Task: estimate the RPBE on rescaled PBEsol geometries result for the (4 3 0) facet of Cu [Fm-3m] (unreconstructed, vicinal to (110)) (remark: not checked against measurements).
Answer: workfunction 4.2 eV
Experiment gives Cu (Fm-3m) a work function of 4.7 eV (approximate value, photoelectric).

Q: What does r²SCAN give for cleavage fracture along a (111) sheet of H_i defects in Al [Fm-3m] (7.26 H per nm² or 1 per 2 primitive cells of the plane, neutral cell, cut between atomic planes 2.30 Å apart, with H on the relaxed surface after cleaving)?
A: The workfunction (of the face with H) is 3.9 eV.

Task: estimate the r2SCAN+rVV10//rev-vdW-DF2 result for the (311) surface of NiSi2 [Fm-3m] (outer planes as cut: Si/Si/Ni/Si at depths of 0.0/0.8/1.2/1.6 Å) (remark: not checked against measurements).
Answer: workfunction 4.9 eV
Measurements on NiSi2 (Fm-3m) find a work function of 5.03 eV.

Task: estimate the GGA-PBEsol result for Ta-doped Rh(111) with 0.25 ML Ta substituted in the surface layer (remark: the added element's arrangement is assumed).
Answer: workfunction 5.2 eV

Q: What does optB88-vdW//rev-vdW-DF2 give for the (1 1 1) facet of Rh$_2$Si [Pnma] (outer planes as cut: Rh/Rh/Si/Si at depths of 0.0/0.2/0.8/1.0 Å, axes: 5.5 × 3.9 × 7.4 Å) (remark: not checked against measurements)?
A: The workfunction is 4.7 eV.

Q: What does r2SCAN+rVV10 give for bare RuAl(110)?
A: The workfunction is 4.8 eV.

Task: estimate the PBEsol on r2SCAN+rVV10 geometries result for TiN(111), with a full layer of F in the places of the next N (remark: an idealized termination).
Answer: workfunction 4.4 eV

Task: estimate the r2SCAN+rVV10 result for Ru(0001) under 1.5% of biaxial compression.
Answer: workfunction 5.2 eV

Task: estimate the LDA on rescaled PBEsol geometries result for the (3 3 -2) free surface of WSi$_2$ (C11b structure, unreconstructed, vicinal to (110), third lowest-energy edge termination in PBEsol at midway chemical potentials, whose least coordinated atom is W with 5 neighbours, with 1 fewer Si atom per period than the crystal and its terraces would have) (remark: not checked against measurements).
Answer: workfunction 4.3 eV

Task: estimate the RPBE//rev-vdW-DF2 result for the (0 1 1) facet of HfSi [Pnma] (outer planes as cut: Si2/Si2/Hf2/Hf2 at depths of 0.0/0.7/1.5/2.2 Å, axes: 6.9 × 3.8 × 5.2 Å) (remark: not checked against measurements).
Answer: workfunction 4.9 eV

Task: estimate the r2SCAN+rVV10//rev-vdW-DF2 result for the (100) surface of CuAl2 [I4/mcm] (outer planes as cut: Al2/Cu2/Al2/Al2 at depths of 0.0/1.0/1.9/3.0 Å, axes: 6.0 × 6.0 × 4.9 Å) (remark: not checked against measurements).
Answer: workfunction 4.5 eV

Task: estimate the r²SCAN result for the (1 1 0) facet of ZrC [Fm-3m] (16.7 Å slab, with a stepped cut in a cell of 4.71 × 6.66 Å).
Answer: workfunction 3.7 eV
In the lab, ZrC (Fm-3m) shows a work function of 3.8 eV.